monoclinic Na2P2S6 [#11]; r²SCAN; centre of the most intense infrared absorption band: 526 cm⁻¹; intensity of the strongest infrared line: 1036 km/mol; total infrared absorption intensity: 2892 km/mol; highest polar longitudinal optical phonon frequency: 693 cm⁻¹
monazite-type CaSO4; r²SCAN; centre of the most intense infrared absorption band: 1123 cm⁻¹; intensity of the strongest infrared line: 786 km/mol; total infrared absorption intensity: 3637 km/mol; highest polar longitudinal optical phonon frequency: 1254 cm⁻¹
cubic Sm3RbF10 [#225]; r²SCAN; centre of the most intense infrared absorption band: 250 cm⁻¹; intensity of the strongest infrared line: 1400 km/mol; total infrared absorption intensity: 3813 km/mol; highest polar longitudinal optical phonon frequency: 529 cm⁻¹
rhombohedral BeZnS2 [#160]; r²SCAN; centre of the most intense infrared absorption band: 443 cm⁻¹; intensity of the strongest infrared line: 988 km/mol; total infrared absorption intensity: 1841 km/mol; highest polar longitudinal optical phonon frequency: 633 cm⁻¹
orthorhombic Ta2Ca3O8 [#64]; r²SCAN; centre of the most intense infrared absorption band: 715 cm⁻¹; intensity of the strongest infrared line: 1778 km/mol; total infrared absorption intensity: 8992 km/mol; highest polar longitudinal optical phonon frequency: 871 cm⁻¹
TlScSe2 [R-3m]; r2SCAN+rVV10 and r2SCAN; centre of the most intense infrared absorption band: 182 cm⁻¹; intensity of the strongest infrared line: 1299 km/mol; total infrared absorption intensity: 1780 km/mol; highest polar longitudinal optical phonon frequency: 296 cm⁻¹
monoclinic InMg2AgS4 [#8]; r²SCAN; centre of the most intense infrared absorption band: 283 cm⁻¹; intensity of the strongest infrared line: 431 km/mol; total infrared absorption intensity: 2565 km/mol; highest polar longitudinal optical phonon frequency: 407 cm⁻¹
trigonal InGeO3 [#162]; r²SCAN; centre of the most intense infrared absorption band: 631 cm⁻¹; intensity of the strongest infrared line: 1597 km/mol; total infrared absorption intensity: 3503 km/mol; highest polar longitudinal optical phonon frequency: 761 cm⁻¹